BaCo2(PO4)2·H2O [C2]
functional: r²SCAN+U
mean atoms-in-molecules (AIM) basin volume for Ba: 24.7 Å^3
mean atoms-in-molecules (AIM) basin volume for Co: 9.9 Å^3
mean atoms-in-molecules (AIM) basin volume for H: 1.9 Å^3
mean atoms-in-molecules (AIM) basin volume for P: 2.8 Å^3
mean atoms-in-molecules (AIM) basin volume for O: 14.9 Å^3

mercury lead phosphide (HgPbP14) [Pnma]
functional: r2SCAN
mean atoms-in-molecules (AIM) basin volume for Hg: 26.1 Å^3
mean atoms-in-molecules (AIM) basin volume for Pb: 29.3 Å^3
mean atoms-in-molecules (AIM) basin volume for P: 21.8 Å^3

PbCl3F4 [P-1]
functional: r²SCAN+rVV10
mean atoms-in-molecules (AIM) basin volume for Pb: 13.1 Å^3
mean atoms-in-molecules (AIM) basin volume for Cl: 28.1 Å^3
mean atoms-in-molecules (AIM) basin volume for F: 15.1 Å^3

ordered Ba0.5Ca0.5Te [P6_3/mmc]
functional: r²SCAN+rVV10
mean atoms-in-molecules (AIM) basin volume for Ba: 30.1 Å^3
mean atoms-in-molecules (AIM) basin volume for Ca: 15.2 Å^3
mean atoms-in-molecules (AIM) basin volume for Te: 51.5 Å^3

BaCu3 intermetallic [R-3m]
functional: r2SCAN
mean atoms-in-molecules (AIM) basin volume for Ba: 29.6 Å^3
mean atoms-in-molecules (AIM) basin volume for Cu: 18.6 Å^3

CaCuAgSn2 intermetallic [I-4m2]
functional: r2SCAN
mean atoms-in-molecules (AIM) basin volume for Ca: 15.8 Å^3
mean atoms-in-molecules (AIM) basin volume for Cu: 18.3 Å^3
mean atoms-in-molecules (AIM) basin volume for Ag: 22.9 Å^3
mean atoms-in-molecules (AIM) basin volume for Sn: 29.1 Å^3

CuP2Se [Pbca]
functional: r²SCAN+rVV10
mean atoms-in-molecules (AIM) basin volume for Cu: 13.7 Å^3
mean atoms-in-molecules (AIM) basin volume for P: 17.0 Å^3
mean atoms-in-molecules (AIM) basin volume for Se: 27.9 Å^3

potassium ferricyanide (K3FeC6N6), 1M polytype
functional: r2SCAN
mean atoms-in-molecules (AIM) basin volume for K: 21.6 Å^3
mean atoms-in-molecules (AIM) basin volume for Fe: 7.8 Å^3
mean atoms-in-molecules (AIM) basin volume for C: 11.4 Å^3
mean atoms-in-molecules (AIM) basin volume for N: 24.5 Å^3

AgAuCr2Se4 [P-6m2]
functional: r2SCAN
mean atoms-in-molecules (AIM) basin volume for Ag: 27.5 Å^3
mean atoms-in-molecules (AIM) basin volume for Au: 29.0 Å^3
mean atoms-in-molecules (AIM) basin volume for Cr: 10.6 Å^3
mean atoms-in-molecules (AIM) basin volume for Se: 25.9 Å^3

yttrium manganese silicide (YMnSi2) [P2_1/m]
functional: r2SCAN
mean atoms-in-molecules (AIM) basin volume for Y: 15.7 Å^3
mean atoms-in-molecules (AIM) basin volume for Mn: 13.7 Å^3
mean atoms-in-molecules (AIM) basin volume for Si: 20.1 Å^3

titanium molybdenum silicide (Ti2Mo4Si5) [Ibam]
functional: r2SCAN
mean atoms-in-molecules (AIM) basin volume for Ti: 10.5 Å^3
mean atoms-in-molecules (AIM) basin volume for Mo: 15.3 Å^3
mean atoms-in-molecules (AIM) basin volume for Si: 15.4 Å^3

Y6Mg23Pt intermetallic [Fm-3m]
functional: r2SCAN
mean atoms-in-molecules (AIM) basin volume for Y: 21.0 Å^3
mean atoms-in-molecules (AIM) basin volume for Mg: 24.7 Å^3
mean atoms-in-molecules (AIM) basin volume for Pt: 39.5 Å^3